DFT results

crystal; space group; case; functional; result
hexagonal Hg3Pd2Sc3; P-62m; (11-21)-oriented surface; the study of adsorption in HSE06 (starting from r2SCAN's structures); HSE06 adsorption energy of O -2.186 eV
tetragonal CTiV; I-42d; (100)-oriented surface; r²SCAN; E_surf 2.8 J m⁻²